Simulation summary

r²SCAN+rVV10 predicts that the (010) facet of Ag2SiSeS2 (Cmc21) has a surface formation energy of 0.40 J/m^2.
r²SCAN+rVV10 predicts that the (210) facet of InBaAs (Pnma) has a surface formation energy of 0.64 J/m^2.
r²SCAN gives the (021) facet of Ga3Mg5K (Cmcm) (remark: perhaps lowered by a distortion) a surface formation energy of 0.55 J/m^2.
r²SCAN predicts that the (110) facet of AlCu7 (Fm-3m) has a surface formation energy of 1.80 J/m^2.